Calculated properties

YAu₃B₂ (space group P6/mmm) | r2SCAN meta-GGA | theoretical band gap 0.00 eV
PdNi₃Sn₃ (space group Cm) | HISS | theoretical band gap 0.00 eV
In4MnPd5 (space group P4/mmm) | PBEsol+DMFT (remark: not the ground state) | theoretical band gap 0.00 eV
B₂AsP (space group P4̄m2) | mBJ | theoretical band gap 1.55 eV
Zr₂Pt₂Se₅Te₃ (space group P3m1) | HSE06+D3(BJ) | theoretical band gap 0.00 eV
SnZnSSe (space group P3m1), (0001) in-plane biaxial strain of +1% | GW (G0W0 from PBEsol) | theoretical band gap 1.46 eV
LiI (space group P63/mmc) | PBEsol+D3(BJ) | theoretical band gap 4.40 eV; vs measured: LiI (rock salt, Fm-3m): band gap = 6.1 eV (mostly low-temperature values)
Ir₅Ag (space group P4/mmm) | LAK | theoretical band gap 0.00 eV
C₂H₇N₃O₂ (space group P1̄) | r2SCAN meta-GGA | theoretical band gap 4.10 eV
double perovskite Ba₂CdWO₆, under 6 GPa pressure | DFT (PBEsol) | theoretical band gap 2.95 eV
Hf₂Pt₂S₃Se₅ (space group P3m1), [11̄00] axis strained uniaxially by -1% | r2SCAN+D3(BJ) | theoretical band gap 0.43 eV
C₂H₆N₁₀O₂ (space group P1̄) | HSE06+D3(BJ) | theoretical band gap 4.71 eV
In₄AlP₄As (space group R3m), (112̄0) in-plane biaxial strain of +2% | mBEEF | theoretical band gap 0.69 eV
Hf₄AgIn₃ (space group I4/mmm) | r2SCAN meta-GGA | theoretical band gap 0.00 eV
Ni₆In₂SnSb (space group P6̄m2) | BLYP | theoretical band gap 0.00 eV
C₁₂H₁₄Cl₂N₂O₈ (space group P1̄), under 3 GPa pressure | HSE06+D3 | theoretical band gap 4.75 eV
MgZnLa₂Ge₂ (space group Immm) | optB86b-vdW | theoretical band gap 0.00 eV
Nb₂TiSiC₄ (space group P3m1) | HSEsol+SOC | theoretical band gap 0.00 eV
Ba3CaTe2Se2 (space group Imm2) | AM05 | theoretical band gap 1.94 eV
Cu3AgAl3 (space group R3) | r2SCAN meta-GGA | theoretical band gap 0.00 eV
WPt₂S₃Se₃ (space group Cm) | r2SCAN+rVV10 | theoretical band gap 0.00 eV
A15 Cr₃Si, (001) in-plane biaxial strain of +3% | HSE06 hybrid DFT | theoretical band gap 0.00 eV; vs measured: unstrained Cr3Si (A15, Pm-3n): band gap = 0 eV (metallic, no gap)
CF₅NS₂ (space group P1̄), (100) in-plane biaxial strain of +1% | r2SCAN0 | theoretical band gap 5.71 eV
Hf₃Zr₃GeSi₂ (space group P6̄2m), (112̄0) in-plane biaxial strain of +1% | mBEEF | theoretical band gap 0.00 eV